CaNdNiO4 (space group I4mm), (211) surface
functional: r²SCAN
surface formation energy: 1.3 J m-2

Ba5Ru2O9(O2) (space group C2/c, #15), (010)-oriented surface
functional: r²SCAN
surface formation energy: 0.8 J m-2